Calculated properties

formula	system	theory	remark	result
(101) face of α-cristobalite SiO2 carrying 4.9 Si-CH3 per nm²	etch step (*O)3Si(CH3) + HF(g) + H2O(g) → (*O)3SiF + CH4(g) + H2O(g) (HF replacing CH3, with H2O as the proton's relay), 1.63 nm² cell	HSE06-D3(BJ)//r2SCAN+rVV10	not checked against measurements	co-adsorption energy of both molecules before reaction (negative if bound) -0.85 eV; reaction energy (from the separated reactants to the separated products) -1.50 eV; reaction energy (from the separated reactants to the adsorbed products, before desorption) -1.90 eV; desorption energy of both gaseous products 0.40 eV
β-Si3N4(0001) with a mixed termination of 6.0 NH2 nm⁻² and 6.0 NH nm⁻²	etch step (*N)2(*NH)Si(CH3) + HF(g) + H2O(g) → (*N)2(*NH)SiF + CH4(g) + H2O(g) (HF replacing CH3, with H2O as the proton's relay), 1.50 nm² cell	HSE06-D3(BJ)//r2SCAN+rVV10 with a ωB97M-V cluster correction	not checked against measurements; a proton is already shared or passed in the adsorbed state	co-adsorption energy of both molecules before reaction (negative if bound) -1.20 eV
(111) surface of germanium with every outermost atom terminated by a single hydrogen atom	etch step (*Ge)Ge(OH)3 + H2O(g) + NH3(g) → *GeH + Ge(OH)4(g) + NH3(g) (H2O breaking the last Ge-Ge back bond, with NH3 as the proton's relay; once the site has reacted with 2 H2O), 1.25 nm² cell	RPBE//r2SCAN+rVV10	not checked against measurements	co-adsorption energy of both molecules before reaction (negative if bound) -0.45 eV
H-terminated Si0.5Ge0.5(100)-(2×1) with one H per dimer atom	etch step (*Ge)(*Si)(*SiH)Ge(OH) + H2O(g) + H2O(g) → (*Si)(*SiH)Ge(OH)2 + *GeH + H2O(g) (H2O breaking the Ge-Ge back bond, with a second H2O as the proton's relay), at the Ge that starts bonded to O at 1.81, Si at 2.40, Si at 2.47 and Ge at 2.45 Å, whose 2.45 Å bond breaks, 1.22 nm² cell	rev-vdW-DF2//r2SCAN+rVV10	not checked against measurements; one random arrangement of the alloy	co-adsorption energy of both molecules before reaction (negative if bound) -0.91 eV; reaction energy (from the separated reactants to the separated products) 0.58 eV; reaction energy (from the separated reactants to the adsorbed products, before desorption) 0.13 eV; desorption energy of the gaseous product 0.45 eV